Computed values

G0W0 with spin-orbit coupling run on Ac1 Bi1 O2 Te1 (I4mm, tetragonal) finished: calculated energy gap = 1.01 eV